DFT results

At the DFT-r2SCAN level, monoclinic La₃Ag₂In₄ (C2/m) shows a La 5d projected DOS at the Fermi level (states/eV per La atom) of 0.99, a La 4f projected DOS at the Fermi level (states/eV per La atom) of 0.063, an Ag 4d projected DOS at the Fermi level (states/eV per Ag atom) of 0.054, an In 5s projected DOS at the Fermi level (states/eV per In atom) of 0.020 and an In 5p projected DOS at the Fermi level (states/eV per In atom) of 0.24.
According to r2SCAN+rVV10, monoclinic Tl₂CeGeSe₄ (P2/m) has an energy separation between the two highest valence bands of 0.58 eV.